Simulation summary

According to r2SCAN+U, orthorhombic BaLaFe3O7 [Cmm2] has a magnetic moment of 0.00 μB per atom.
At the r²SCAN level, FeInO2(OH)2 [Cc] shows a magnetic moment of 0.00 μB per atom.
At the r2SCAN+rVV10 level, triclinic SiOCl2 [P-1] shows a magnetic moment of 0.00 μB per atom.
According to PBE, Ta4AlC3 MAX phase has a magnetic moment of 0.00 μB per atom.
According to r2SCAN+rVV10, Cs2S2 [Immm] has a magnetic moment of 0.00 μB per atom.
According to r²SCAN, tetragonal KMn2As2 [I4/mmm] has a magnetic moment of 0.00 μB per atom.
According to HSEsol, tetragonal BaTiN2 [I-42d] has a magnetic moment of 0.00 μB per atom.
According to r2SCAN+rVV10, trigonal BaCoON [P31] has a magnetic moment of 0.00 μB per atom.